Calculated properties

We ran vdW-DF3-opt2 on cubic BaNbO3 (at 6 GPa) and found that its calculated bandgap energy is 0.00 eV.
When La2ScGaO6 (space group C2/m) (on the lattice of La2ScAlO6) is calculated with HSE06, the calculated bandgap energy is 5.59 eV.